Computed values

Ti3Se2S4 (space group No. 12) by r²SCAN+D3(BJ) -> mean nearest-neighbour (NN) distance of selenium for a coordination number of 3 2.544 angstrom, mean nearest-neighbour (NN) distance of sulfur for a coordination number of 3 2.416 angstrom